Al$_2$ThAs$_2$Te$_2$ (space group P$\bar{3}$m1, trigonal)
functional: HSE06+D3
net moment: 0.0 μB per atom

lithium bicarbonate (space group C2, monoclinic)
functional: DFT (r2SCAN)
net moment: 0.0 μB per atom

TmNi4B (space group P6/mmm)
functional: DFT (r2SCAN)
remark: 4f moments left out
net moment: 0.0 μB per atom
measured: TmNi4B (phase not stated): saturation moment per atom = 0.75 μB (1.5 K, at 9 T)

Ra3SbO (space group Pm-3m)
functional: r2SCAN+rVV10
net moment: 0.0 μB per atom

potassium hexafluoroantimonate (space group P4$_2$/mcm, tetragonal)
functional: DFT (r2SCAN)
net moment: 0.0 μB per atom

Co2NiGa3 (space group P-3m1)
functional: DFT (r2SCAN)
net moment: 0.3 μB per atom

GaHfSb (space group I4/mmm, tetragonal)
functional: DFT (r2SCAN)
net moment: 0.0 μB per atom

AlLa$_2$Ge (space group I$\bar{4}$m2, tetragonal)
functional: DFT (PBE)
net moment: 0.1 μB per atom

Rb2K2In2O3 (space group P-1)
functional: optB86b-vdW
net moment: 0.0 μB per atom

Ca3SiO (space group Pm-3m)
functional: r2SCAN+rVV10
net moment: 0.0 μB per atom

alpha-thorium disilicide
functional: DFT (PBE)
net moment: 0.0 μB per atom

Rb3MgH5 (space group I4/mcm)
functional: DFT (r2SCAN)
net moment: 0.0 μB per atom

Nb$_2$NaSe$_4$ (space group P$\bar{3}$m1, trigonal)
functional: DFT (r2SCAN)
net moment: 0.0 μB per atom

NpRaN$_2$ (space group R$\bar{3}$m, rhombohedral)
functional: DFT (r2SCAN)
net moment: 0.0 μB per atom

LaScGe (space group I4/mmm)
functional: r2SCAN+rVV10
net moment: 0.3 μB per atom

LiTlP2S6 (space group P312)
functional: optB86b-vdW
net moment: 0.0 μB per atom

TbMgNi (space group Cmcm)
functional: DFT (PBEsol)
remark: 4f moments left out
net moment: 0.0 μB per atom

CuY$_2$P$_2$I (space group R3m, rhombohedral)
functional: r2SCAN+rVV10
net moment: 0.0 μB per atom

BaAuSn3 (space group I4mm)
functional: DFT (PBE)
net moment: 0.0 μB per atom

Nb$_6$Mg$_3$O$_9$F$_2$ (space group P$\bar{3}$m1, trigonal)
functional: DFT (r2SCAN)
net moment: 0.0 μB per atom

BiNi$_4$Sb$_3$ (space group P$\bar{6}$m2, hexagonal)
functional: DFT (r2SCAN)
net moment: 0.0 μB per atom

CaCu5-type Ir$_5$Th
functional: DFT (PBE)
net moment: 0.0 μB per atom

Zn2GeSe4 (space group I-4)
functional: r2SCAN+rVV10
net moment: 0.0 μB per atom

In4Si3O8 (space group C2)
functional: DFT (r2SCAN)
net moment: 0.0 μB per atom

PtLa (space group Fm$\bar{3}$m, cubic)
functional: DFT (PBE)
net moment: 0.0 μB per atom

rocksalt ThGe
functional: DFT (r2SCAN)
net moment: 0.0 μB per atom

BiAc$_2$Te (space group I4$_1$/amd, tetragonal)
functional: DFT (r2SCAN)
net moment: 0.0 μB per atom

lead titanate (space group R3m, rhombohedral)
functional: DFT (r2SCAN)
net moment: 0.0 μB per atom

potassium bromide (space group P4$_2$/mmc, tetragonal)
functional: DFT (r2SCAN)
net moment: 0.0 μB per atom

Ca$_9$Sr$_2$O$_{11}$ (space group C2/m, monoclinic)
functional: DFT (r2SCAN)
net moment: 0.0 μB per atom

Nowotny chimney-ladder Rh$_{17}$Ge$_{22}$
functional: DFT (r2SCAN)
net moment: 0.0 μB per atom

zirconium monofluoride (space group R$\bar{3}$m, rhombohedral)
functional: r2SCAN+rVV10
net moment: 0.0 μB per atom